Simulation summary

- C (space group Fd-3m), B on C's site next to Si on C's site, charge 0, spin 1/2, about C3v symmetry, nucleus: C with 3 C at 1.53 to 1.55 Å and 1 B at 1.54 Å, 1.54 Å from the atom with the most spin, mean of 3 alike: r2SCAN on HSE06 geometries (remark: in a test radical the isotropic part was over 25% off the all-electron value) carbon-13 contact hyperfine coupling 1.85 MHz, axial component b of the carbon-13 hyperfine tensor (A∥ = a + 2b) 5.51 MHz
- 4H-carborundum, point defect In_Si, 4H polytype, charge 0, spin 1/2, on the hexagonal site of Si, about C1 symmetry, nucleus: C with 4 Si at 1.88 to 1.89 Å, 6.39 Å from the atom with the most spin: HSE06 carbon-13 contact hyperfine coupling 7.97 MHz, axial component b of the carbon-13 hyperfine tensor (A∥ = a + 2b) 8.99 MHz, net spin within the atom's Voronoi cell 0.078 electrons, s-projected spin magnetization within the atom's PAW sphere 0.003 electrons, N_p↑ − N_p↓ in the atom's PAW sphere 0.049 electrons